Relaxed structures from a DFT study of these cases:
- C on O's site with added H near the interface of amorphous Al2O3 on amorphous InGa3Zn2O8
- C on O's site near the interface of amorphous Al2O3 on amorphous InGa3Zn2O8

They can include metastable forms and reference structures, such as a clean host or a free molecule. Learned potentials proposed many of the starting structures, and made any amorphous part.

A periodic cell (Al52CGa30HIn10O157Zn20, charge +2, net moment 1 μB), relaxed in HSE06:
271
Lattice="11 0 0 0 11 0 0 0 25.3497" pbc="T T T"
Ga 8.422 3.824 0.141
In 2.582 3.841 0.35
O 7.838 9.342 0.262
O 0.356 9.867 0.29
Zn 7.253 0.246 0.53
Zn 3.662 0.624 0.699
O 5.598 7.134 0.67
Ga 5.677 5.223 0.935
Ga 9.614 9.089 0.894
O 8.978 5.408 1.041
Ga 3.525 7.281 1.046
O 5.855 3.178 1.189
In 10.989 6.16 1.156
O 1.579 7.654 1.214
O 3.763 5.328 1.315
O 9.122 2.748 1.477
Zn 0.056 2.874 1.596
O 0.463 0.987 1.711
O 3.054 2.297 1.695
O 3.391 10.071 1.817
Zn 1.544 9.618 1.881
O 6.321 0.386 2.231
O 9.078 10.45 2.172
O 0.774 4.511 2.33
O 9.915 7.753 2.272
Ga 6.09 2.137 2.646
Zn 8.343 6.362 2.629
O 6.032 5.458 2.818
O 4.018 7.712 2.844
Ga 10.393 0.351 3.058
Zn 8.84 3.53 3.136
O 7.305 7.915 3.106
Zn 4.322 4.607 3.245
In 7.365 9.948 3.372
Ga 2.858 1.994 3.476
Ga 5.697 7.203 3.489
Ga 3.964 9.873 3.54
O 0.477 9.82 3.581
O 4.67 2.665 3.851
Ga 10.691 8.119 3.904
O 7.338 2.513 3.955
O 0.952 6.785 4.029
Ga 1.201 4.885 4.066
O 8.98 5.152 4.066
O 2.977 0.364 4.199
O 10.011 1.753 4.221
Zn 2.795 7.211 4.368
O 5.556 9.701 4.405
O 1.743 2.965 4.548
O 3.124 5.241 4.652
O 8.523 10.632 4.991
O 3.14 8.926 5.115
Zn 1.704 10.273 5.123
Ga 8.301 1.462 5.186
O 5.366 7.188 5.338
Ga 5.52 2.621 5.546
O 9.964 8.072 5.566
Zn 10.833 2.778 5.716
O 6.105 4.341 5.765
O 0.475 4.694 5.795
In 8.106 4.769 5.863
Ga 4.894 8.877 6.077
O 6.649 1.301 6.177
Zn 4.73 5.647 6.189
O 8.891 2.795 6.447
Zn 10.752 6.415 6.441
In 2.365 3.903 6.49
O 0.58 10.394 6.633
O 4.068 2.652 6.743
In 8.863 9.429 6.667
O 4.591 10.553 6.995
O 9.086 5.867 7.247
O 6.852 9.141 7.215
O 0.971 2.524 7.429
O 1.184 7.203 7.466
Ga 6.365 10.944 7.473
O 3.414 5.339 7.625
Zn 1.489 0.663 7.701
Ga 0.721 8.901 7.737
H 6.854 5.983 7.807
O 4.292 8.118 7.88
O 8.53 0.19 8.067
Ga 4.375 2.007 8.428
In 8.052 2.265 8.406
C 6.435 5.139 8.374
O 9.984 8.995 8.478
Ga 3.832 9.932 8.605
O 6.085 1.386 8.741
O 3.09 0.795 8.843
O 7.357 4.272 8.803
Zn 2.644 7.08 8.783
O 2.032 9.501 8.861
Ga 4.643 5.007 9.005
Zn 9.15 5.172 9.016
Ga 0.355 2.739 9.201
In 5.962 7.996 9.163
O 9.639 3.264 9.443
O 0.165 0.855 9.569
O 4.246 3.345 9.701
O 5.409 9.938 9.683
Ga 9.491 10.945 9.728
O 1.506 3.996 9.887
O 7.692 7.425 9.984
Ga 9.419 8.009 9.953
O 4.447 6.54 10.056
Zn 1.837 0.031 10.322
O 9.997 6.319 10.309
O 8.204 1.132 10.51
Zn 6.26 0.465 10.609
O 1.829 7.04 10.664
Ga 2.889 3.329 10.958
O 9.72 9.545 11.008
In 0.609 5.457 11.258
O 2.9 9.812 11.326
O 2.289 1.693 11.495
In 9.128 2.625 11.731
Zn 7.781 6.317 11.733
Ga 4.318 6.405 11.905
Ga 2.083 8.338 11.962
O 5.235 1.11 12.11
O 10.903 3.618 12.086
O 8.123 4.47 12.132
O 3.481 4.674 12.091
O 6.002 6.981 12.351
Zn 3.656 0.109 12.54
O 10.247 1.061 12.829
Ga 1.03 1.448 12.875
O 8.433 7.875 12.931
Ga 9.787 9.136 12.886
O 3.384 7.516 13.047
O 0.54 8.357 13.053
O 0.626 5.675 13.344
O 1.965 0.005 13.549
Ga 6.147 1.89 13.469
O 7.994 2.115 13.612
Ga 6.693 8.266 13.559
O 5.968 3.701 13.711
Zn 4.09 4.127 13.817
Al 7.8 4.119 13.842
O 6.513 10.063 13.795
Al 0.129 4.076 13.883
O 1.354 2.785 14.022
Al 0.676 7.088 14.335
O 9.678 10.042 14.474
Ga 9.405 0.955 14.608
O 9.497 4.018 14.599
O 7.484 5.636 14.797
Al 3.714 7.525 14.902
O 4.184 5.725 15.024
O 5.761 7.623 15.102
O 3.398 9.323 15.138
O 5.497 1.377 15.159
Al 2.03 10.471 15.202
O 2.067 6.833 15.327
Al 6.457 10.854 15.345
O 10.304 7.297 15.373
O 3.293 3.442 15.534
Al 5.865 5.803 15.639
Al 1.486 2.522 15.819
O 0.823 4.301 15.838
Al 8.743 6.516 15.776
O 8.046 0.4 15.924
O 10.545 1.92 15.867
Al 2.517 5.146 15.869
Al 9.955 9.011 15.98
O 2.312 0.972 16.062
O 8.267 8.248 16.108
O 0.689 9.658 16.06
Al 4.796 2.718 16.208
Al 9.827 3.568 16.388
O 5.834 4.147 16.502
O 5.76 9.808 16.551
Al 6.612 8.227 16.764
Al 4.1 9.369 16.784
O 9.029 5.186 16.942
O 8.138 2.88 16.973
O 4.08 7.646 17.009
O 6.743 6.387 17.18
Al 7.362 4.429 17.374
Al 8.03 1.221 17.498
O 2.633 5.304 17.608
O 4.373 1.958 17.695
O 2.93 10.213 17.659
O 1.613 2.585 17.771
Al 1.184 9.628 17.793
Al 2.749 1.041 17.929
O 10.268 9.13 18.123
O 10.401 3.485 18.195
Al 2.921 6.973 18.155
O 1.474 7.967 18.26
O 6.612 0.618 18.352
Al 1.279 4.341 18.365
O 9.448 0.837 18.487
Al 0.006 1.823 18.548
O 6.92 8.535 18.491
O 0.973 0.227 18.594
O 0.216 5.736 18.616
Al 7.341 6.84 18.947
Al 9.555 5.067 18.953
Al 10.836 7.442 18.979
O 7.591 4.791 19.091
O 9.086 6.869 19.086
Al 5.218 1.55 19.229
Al 6.472 10.063 19.414
Al 9.564 10.275 19.353
O 4.806 9.36 19.641
O 3.477 0.936 19.69
O 3.571 6.798 19.766
O 6.061 2.906 20.134
O 2.019 4.24 20.058
O 6.069 6.448 20.122
O 8.072 10.089 20.226
O 0.58 1.909 20.257
Al 1.091 0.161 20.483
Al 6.25 4.697 20.518
O 5.814 0.458 20.642
Al 5.009 7.842 20.63
O 2.191 9.737 20.599
O 9.886 4.698 20.675
O 0.269 7.496 20.7
Al 3.863 10.46 20.674
Al 3.06 5.497 20.814
O 10.543 10.341 20.787
Al 1.453 3.027 21.228
O 4.481 4.594 21.389
Al 6.687 1.811 21.462
Al 0.157 5.811 21.532
Al 1.83 8.139 21.527
O 6.345 8.633 21.599
O 8.365 2.315 21.94
O 1.914 6.254 21.91
O 3.695 8.195 21.885
Al 7.74 9.566 21.884
O 7.303 4.849 22.02
Al 8.977 4.163 22.111
O 1.122 0.4 22.288
O 2.807 2.434 22.26
O 0.574 3.999 22.359
O 4.024 10.917 22.481
Al 4.257 3.369 22.636
Al 10.751 10.159 22.593
O 9.222 9.036 22.719
O 5.73 2.415 22.838
O 9.918 5.993 22.803
O 7.248 0.076 22.868
Al 2.602 0.808 23.039
O 0.951 8.819 23.051
Al 8.59 1.362 23.447
Al 6.693 5.758 23.411
O 5.125 6.385 23.414
Al 9.368 7.451 23.533
Al 4.309 7.889 23.478
Al 5.503 10.776 23.465
O 10.076 0.455 23.889
O 9.397 3.67 23.878
Al 0.151 3.954 24.019
O 7.691 7.101 24.024
O 5.471 9.132 24.141
O 4.167 3.47 24.407
O 2.244 0.524 24.708
Al 5.818 2.592 24.735
O 3.013 7.95 24.677
O 7.612 1.934 24.826
O 6.744 4.559 24.789
Al 1.191 8.363 24.782
O 5.292 0.803 24.924
O 0.681 2.581 25.02
O 1.041 5.124 24.987
O 10.381 7.703 24.979
Al 6.659 8.16 25.03
Al 0.517 0.721 25.2

A periodic cell (Al52CGa30HIn10O157Zn20, charge +2, net moment 1 μB), relaxed in HSE06:
271
Lattice="11 0 0 0 11 0 0 0 25.3497" pbc="T T T"
Ga 8.427 3.7 0.088
O 7.885 9.359 0.172
O 0.277 9.87 0.23
In 2.643 3.94 0.363
Zn 7.503 0.29 0.722
Zn 3.618 0.704 0.699
Ga 9.589 9.091 0.856
Ga 5.676 5.214 1.037
O 6.382 6.971 0.996
O 8.951 5.262 1.104
O 3.805 5.529 1.085
Ga 3.226 7.298 1.115
O 5.825 3.227 1.234
In 10.906 6.139 1.18
O 1.411 7.697 1.234
O 9.174 2.648 1.453
Zn 0.147 2.809 1.567
O 0.441 0.896 1.698
O 2.929 2.359 1.699
O 3.284 10.146 1.804
Zn 1.415 9.832 1.87
O 8.963 10.496 2.138
O 9.786 7.763 2.235
O 6.376 0.486 2.322
O 0.613 4.487 2.397
Zn 8.089 6.568 2.353
Ga 6.12 2.237 2.716
Zn 8.996 3.879 2.836
O 3.952 7.779 2.782
O 5.904 5.441 2.996
Ga 10.282 0.378 3.05
Ga 2.763 2.053 3.484
Ga 5.601 7.245 3.475
O 7.258 7.959 3.451
Ga 3.805 9.923 3.525
In 7.252 9.985 3.494
O 0.313 9.804 3.565
O 4.625 2.533 3.9
O 7.453 2.759 3.915
Ga 10.592 8.055 3.889
O 8.939 5.353 3.974
O 0.9 6.775 3.958
Zn 4.594 4.606 4.055
Ga 1.119 4.877 4.12
O 2.792 0.397 4.187
O 10.057 1.722 4.295
Zn 2.767 7.158 4.41
O 5.371 9.75 4.443
O 1.681 2.999 4.612
O 2.938 5.227 4.758
O 8.502 10.706 4.999
Ga 8.307 1.56 5.117
O 2.914 8.952 5.068
Zn 1.489 10.32 5.089
O 5.005 7.165 5.284
In 7.759 4.545 5.389
O 9.987 8.084 5.617
Ga 5.244 2.399 5.663
O 5.737 4.188 5.72
Zn 10.835 2.813 5.762
O 0.402 4.745 5.896
O 6.581 1.234 6.044
Ga 4.568 8.856 6.017
H 7.771 7.212 6.084
O 8.756 2.908 6.41
Zn 10.652 6.434 6.493
In 2.433 4.069 6.576
Zn 5.508 5.953 6.712
In 9.105 9.666 6.719
O 0.551 10.327 6.733
O 3.841 2.455 6.828
C 7.598 6.408 6.807
O 4.526 10.451 7.04
Ga 6.302 10.897 7.338
O 8.738 6.059 7.433
O 7.098 9.26 7.371
O 0.944 2.569 7.462
O 1.27 7.042 7.483
Zn 1.435 0.699 7.728
O 3.891 5.2 7.766
Ga 0.823 8.762 7.788
O 4.305 8.057 7.874
O 8.801 0.38 8.072
In 7.952 2.357 8.404
O 10.07 8.867 8.447
Ga 4.324 1.878 8.5
O 6.065 1.25 8.659
Zn 2.881 6.802 8.677
Ga 3.825 9.822 8.733
O 3.047 0.675 8.888
O 6.922 4.184 8.852
In 6.164 7.985 8.964
O 2.03 9.397 8.96
Ga 5.183 4.702 9.147
Ga 0.264 2.833 9.2
Zn 8.611 5.242 9.306
O 9.53 3.371 9.441
O 0.17 0.956 9.673
Ga 9.5 0.054 9.79
O 4.342 3.185 9.78
O 1.551 3.993 9.845
O 5.418 9.79 9.752
O 7.79 7.219 9.939
Ga 9.485 7.967 9.932
O 4.968 6.312 9.989
O 10.152 6.296 10.176
Zn 1.798 0.035 10.351
O 8.148 1.149 10.544
Zn 6.258 0.369 10.597
O 2.277 6.887 10.697
Ga 2.915 3.319 10.944
O 9.686 9.55 10.963
In 0.706 5.461 11.191
O 2.925 9.84 11.321
O 2.33 1.694 11.526
In 9.12 2.649 11.714
Ga 4.272 6.434 11.751
Zn 7.676 6.355 11.829
Ga 2.165 8.336 11.932
O 10.916 3.617 12.03
O 3.519 4.672 12.048
O 5.26 1.087 12.093
O 8.123 4.509 12.114
O 5.938 7.045 12.375
Zn 3.648 0.155 12.541
O 10.243 1.068 12.8
Ga 9.789 9.14 12.84
Ga 1.027 1.45 12.859
O 8.403 7.915 12.913
O 0.549 8.313 12.924
O 3.414 7.516 13.042
O 0.687 5.659 13.277
Ga 6.161 1.886 13.446
O 1.948 10.995 13.54
O 8.009 2.138 13.605
Ga 6.653 8.318 13.551
O 5.984 3.7 13.69
Al 0.139 4.078 13.823
Al 7.807 4.123 13.831
Zn 4.124 4.182 13.787
O 6.52 10.108 13.804
O 1.349 2.789 14.004
Al 0.707 7.08 14.257
O 9.709 10.043 14.432
Ga 9.417 0.963 14.586
O 9.519 4.05 14.566
O 7.489 5.643 14.782
Al 3.725 7.524 14.877
O 4.201 5.738 15.033
O 5.783 7.645 15.116
O 3.412 9.324 15.122
O 5.513 1.399 15.151
Al 2.042 10.473 15.196
O 2.071 6.834 15.292
O 10.32 7.299 15.277
Al 6.465 10.882 15.358
O 3.3 3.457 15.507
Al 5.879 5.823 15.646
Al 8.775 6.511 15.733
O 10.554 1.927 15.84
Al 1.498 2.531 15.799
O 0.827 4.306 15.831
O 8.072 0.402 15.914
Al 2.522 5.154 15.858
Al 9.979 9.004 15.923
O 2.322 0.978 16.045
O 0.699 9.651 16.047
O 8.308 8.241 16.099
Al 4.804 2.74 16.188
Al 9.867 3.588 16.365
O 5.853 4.158 16.494
O 5.778 9.819 16.558
Al 6.65 8.238 16.753
Al 4.116 9.361 16.764
O 8.167 2.893 16.949
O 9.056 5.201 16.922
O 4.089 7.644 17.009
O 6.763 6.396 17.181
Al 7.389 4.439 17.36
Al 8.066 1.237 17.484
O 2.646 5.309 17.6
O 2.946 10.206 17.639
O 4.381 1.966 17.672
O 1.627 2.585 17.761
Al 1.191 9.618 17.783
Al 2.759 1.036 17.911
O 10.291 9.121 18.138
O 10.417 3.48 18.186
Al 2.942 6.973 18.163
O 6.639 0.644 18.341
O 1.491 7.961 18.257
Al 1.307 4.336 18.369
O 9.467 0.829 18.485
O 6.961 8.551 18.477
O 1.005 0.222 18.583
Al 0.027 1.818 18.55
O 0.238 5.724 18.637
Al 7.363 6.848 18.939
Al 9.575 5.054 18.96
Al 10.857 7.438 18.988
O 7.61 4.783 19.085
O 9.106 6.856 19.102
Al 5.222 1.571 19.205
Al 6.494 10.082 19.379
Al 9.567 10.262 19.355
O 3.492 0.935 19.672
O 4.855 9.349 19.682
O 3.581 6.802 19.78
O 6.027 2.928 20.141
O 2.067 4.228 20.061
O 6.087 6.455 20.114
O 8.068 10.083 20.243
O 0.614 1.895 20.251
Al 1.139 0.141 20.472
Al 6.271 4.71 20.522
O 5.802 0.469 20.619
O 2.265 9.726 20.632
O 9.906 4.652 20.675
O 0.305 7.478 20.703
Al 5.029 7.837 20.672
Al 3.935 10.496 20.69
Al 3.08 5.501 20.834
O 10.581 10.328 20.759
Al 1.495 3.003 21.225
Al 6.657 1.816 21.462
O 4.511 4.657 21.477
Al 0.194 5.774 21.52
Al 1.863 8.118 21.544
O 6.344 8.575 21.692
O 8.337 2.291 21.933
O 1.929 6.236 21.928
Al 7.727 9.54 21.902
O 7.3 4.855 22.028
O 3.729 8.094 21.959
Al 8.972 4.152 22.105
O 2.854 2.388 22.234
O 1.149 0.383 22.278
O 0.643 3.985 22.365
O 4.075 10.873 22.526
Al 4.267 3.353 22.648
Al 10.76 10.15 22.559
O 9.245 9.026 22.676
O 9.966 5.956 22.784
O 7.222 0.039 22.887
O 5.74 2.415 22.85
Al 2.631 0.771 23.043
O 0.945 8.805 23.04
Al 8.549 1.302 23.419
Al 6.714 5.71 23.476
Al 9.415 7.433 23.466
Al 4.307 7.903 23.582
Al 5.517 10.747 23.596
O 10.063 0.445 23.832
O 9.415 3.655 23.843
O 5.212 6.459 23.796
O 7.763 7.062 23.94
Al 0.166 3.938 24.012
O 5.474 9.1 24.294
O 4.157 3.452 24.408
O 2.216 0.491 24.699
O 2.958 8.003 24.735
O 7.624 1.883 24.841
Al 5.82 2.607 24.756
O 6.759 4.443 24.769
Al 1.121 8.374 24.78
O 5.248 0.852 24.967
O 0.653 2.547 24.994
O 1.016 5.1 25.038
O 10.365 7.657 24.956
Al 6.76 8.072 25.019
Al 0.48 0.718 25.13

A periodic cell (Al52CGa30HIn10O157Zn20, charge +1), relaxed in HSE06:
271
Lattice="11 0 0 0 11 0 0 0 25.3497" pbc="T T T"
Ga 8.398 3.854 0.168
O 7.848 9.366 0.238
O 0.332 9.883 0.249
In 2.586 3.901 0.411
Zn 7.261 0.264 0.529
Zn 3.644 0.662 0.69
O 5.63 7.195 0.691
Ga 9.612 9.085 0.882
Ga 5.597 5.248 0.992
Ga 3.513 7.336 1.02
O 8.973 5.429 1.051
O 3.74 5.458 1.132
In 10.989 6.169 1.147
O 5.868 3.188 1.23
O 1.56 7.684 1.169
O 9.119 2.765 1.484
Zn 0.055 2.874 1.58
O 0.466 0.988 1.671
O 3.073 2.304 1.694
O 3.402 10.057 1.732
Zn 1.548 9.654 1.826
O 6.338 0.381 2.229
O 9.087 10.448 2.161
O 0.815 4.5 2.291
O 9.922 7.748 2.255
Ga 6.099 2.123 2.676
Zn 8.326 6.326 2.677
O 6.051 5.54 2.826
O 3.999 7.767 2.842
Ga 10.418 0.345 3.023
Zn 8.869 3.476 3.185
O 7.351 7.92 3.18
In 7.388 9.96 3.374
Ga 2.928 2.02 3.482
Ga 5.688 7.304 3.484
O 0.508 9.831 3.533
Ga 3.938 9.818 3.468
Ga 10.767 8.114 3.851
O 7.366 2.443 3.992
O 4.736 2.584 3.953
Zn 4.842 4.649 4
Ga 1.302 4.867 4.018
O 1.021 6.782 3.99
O 2.994 0.341 4.116
O 8.943 5.103 4.109
O 10.048 1.73 4.188
O 5.543 9.637 4.34
Zn 2.889 7.148 4.483
O 1.776 2.929 4.557
O 3.114 5.192 4.664
O 8.525 10.608 5.015
O 3.119 8.941 5.107
Zn 1.712 10.307 5.085
Ga 8.373 1.432 5.212
O 5.229 7.15 5.331
O 10.053 8.11 5.515
O 6.061 4.358 5.623
Ga 5.572 2.545 5.667
Zn 10.957 2.773 5.661
O 0.541 4.705 5.751
In 8.146 4.714 5.958
Ga 4.852 8.908 6.031
O 6.762 1.318 6.345
Zn 10.833 6.433 6.335
O 9.04 2.738 6.427
In 2.477 4.034 6.486
In 8.863 9.348 6.646
O 0.622 10.423 6.621
O 4.108 2.661 6.811
Zn 5.387 5.908 6.78
O 4.635 10.57 6.976
O 9.159 6.002 7.184
O 6.858 9.068 7.168
O 1.043 2.576 7.436
O 1.247 7.213 7.401
Ga 6.382 10.864 7.647
Zn 1.523 0.712 7.656
Ga 0.757 8.9 7.697
O 3.474 5.33 7.766
O 4.255 8.14 7.85
O 7.378 4.232 8.038
O 8.464 0.113 8.14
In 8.023 2.23 8.317
C 6.429 5.208 8.447
O 10.011 8.95 8.426
Ga 4.364 1.992 8.489
Ga 3.821 9.914 8.571
Zn 2.675 6.984 8.737
O 3.092 0.756 8.842
O 6.077 1.423 8.828
Zn 9.2 5.149 8.851
O 2.02 9.5 8.868
In 6.027 7.943 8.981
Ga 0.314 2.756 9.155
Ga 4.674 4.897 9.152
H 6.881 5.785 9.256
O 9.577 3.283 9.394
O 5.518 9.963 9.517
O 0.13 0.883 9.563
O 4.181 3.258 9.814
Ga 9.475 10.963 9.773
O 1.438 4 9.917
Ga 9.427 8.015 9.91
O 4.522 6.532 10.07
O 7.667 7.614 10.097
Zn 1.808 0.015 10.288
O 9.912 6.287 10.272
Zn 6.261 0.456 10.629
O 8.2 1.128 10.561
O 1.813 7.027 10.637
Ga 2.793 3.329 11.011
O 9.782 9.538 10.996
In 0.55 5.477 11.24
O 2.906 9.813 11.308
O 2.243 1.664 11.511
In 9.104 2.634 11.733
Zn 7.807 6.355 11.731
Ga 4.348 6.418 11.904
Ga 2.089 8.327 11.926
O 5.231 1.072 12.133
O 10.859 3.634 12.092
O 8.086 4.479 12.124
O 3.453 4.692 12.097
O 6.024 6.933 12.43
Zn 3.624 0.111 12.534
O 10.222 1.052 12.839
Ga 1.004 1.414 12.893
Ga 9.801 9.144 12.877
O 3.393 7.53 13.033
O 8.458 7.872 12.971
O 0.55 8.358 13.037
O 0.606 5.681 13.33
Ga 6.137 1.88 13.478
O 7.981 2.123 13.624
Ga 6.71 8.257 13.582
O 1.951 10.982 13.563
O 5.951 3.691 13.718
Zn 4.084 4.143 13.807
Al 7.777 4.128 13.838
O 6.526 10.053 13.814
Al 0.112 4.082 13.877
O 1.333 2.781 14.008
Al 0.674 7.094 14.318
O 9.675 10.04 14.477
Ga 9.388 0.953 14.613
O 9.479 4.037 14.601
O 7.469 5.636 14.809
Al 3.714 7.535 14.891
O 4.178 5.734 15.025
O 5.758 7.63 15.126
O 5.488 1.372 15.171
O 3.41 9.327 15.151
Al 2.038 10.468 15.221
O 2.066 6.841 15.311
O 10.308 7.296 15.369
Al 6.448 10.848 15.358
O 3.283 3.449 15.524
Al 5.853 5.814 15.652
Al 1.476 2.536 15.807
O 0.818 4.313 15.815
Al 8.748 6.511 15.763
O 8.037 0.402 15.933
O 10.53 1.932 15.863
Al 2.51 5.155 15.858
Al 9.953 9.009 15.976
O 2.301 0.987 16.055
O 8.268 8.238 16.118
O 0.685 9.657 16.06
Al 4.785 2.724 16.205
Al 9.802 3.571 16.385
O 5.817 4.153 16.507
O 5.761 9.805 16.569
Al 6.616 8.226 16.782
Al 4.102 9.363 16.809
O 9.015 5.192 16.945
O 8.118 2.887 16.978
O 4.068 7.641 17.021
O 6.725 6.385 17.198
Al 7.345 4.44 17.381
Al 8.009 1.227 17.507
O 2.617 5.307 17.599
O 2.91 10.224 17.638
O 4.362 1.966 17.694
O 1.602 2.599 17.763
Al 1.173 9.634 17.793
Al 2.737 1.052 17.922
O 10.258 9.137 18.118
O 10.39 3.495 18.187
Al 2.902 6.971 18.155
O 1.462 7.973 18.259
O 6.599 0.619 18.364
Al 1.266 4.35 18.363
O 9.444 0.852 18.471
Al 10.998 1.834 18.536
O 6.916 8.531 18.511
O 0.961 0.238 18.582
O 0.203 5.745 18.601
Al 9.544 5.073 18.95
Al 7.329 6.834 18.963
Al 10.822 7.448 18.976
O 7.581 4.794 19.1
O 9.075 6.873 19.09
Al 5.207 1.549 19.229
Al 9.564 10.296 19.341
Al 6.455 10.043 19.458
O 4.761 9.367 19.59
O 3.453 0.942 19.683
O 3.554 6.794 19.763
O 6.048 2.902 20.144
O 2.002 4.256 20.059
O 6.047 6.442 20.127
O 0.571 1.923 20.244
O 8.079 10.149 20.218
Al 1.09 0.176 20.472
Al 6.231 4.693 20.539
O 5.777 0.454 20.642
Al 4.985 7.851 20.594
O 2.179 9.746 20.585
O 9.878 4.705 20.667
O 0.261 7.498 20.693
Al 3.855 10.466 20.668
Al 3.05 5.502 20.827
O 10.545 10.35 20.772
Al 1.435 3.038 21.227
O 4.465 4.593 21.404
Al 6.678 1.798 21.477
Al 0.148 5.817 21.532
Al 1.818 8.155 21.519
O 6.348 8.703 21.472
O 8.353 2.35 21.93
O 1.905 6.27 21.914
O 3.694 8.222 21.86
Al 7.736 9.611 21.87
O 7.281 4.866 22.037
Al 8.963 4.2 22.116
O 1.114 0.419 22.272
O 2.792 2.447 22.251
O 0.555 4.012 22.356
O 4.01 10.932 22.478
Al 10.737 10.181 22.58
Al 4.242 3.368 22.658
O 9.204 9.056 22.702
O 7.234 0.127 22.834
O 5.717 2.416 22.846
O 9.885 6.001 22.78
Al 2.589 0.824 23.032
O 0.931 8.835 23.025
Al 6.667 5.764 23.439
O 5.116 6.427 23.39
Al 8.598 1.432 23.45
Al 9.351 7.466 23.516
Al 4.303 7.93 23.462
Al 5.494 10.824 23.464
O 10.064 0.483 23.86
O 9.376 3.673 23.883
Al 0.141 3.949 24.022
O 7.677 7.119 24.004
O 5.504 9.157 24.08
O 4.144 3.447 24.423
O 3.008 8.033 24.647
O 2.231 0.527 24.692
O 7.603 1.956 24.832
Al 5.806 2.618 24.768
O 6.707 4.577 24.818
Al 1.179 8.385 24.76
O 5.293 0.82 24.934
O 0.667 2.58 25.003
O 1.015 5.132 24.973
O 10.369 7.711 24.951
Al 6.662 8.187 25.02
Al 0.507 0.734 25.176
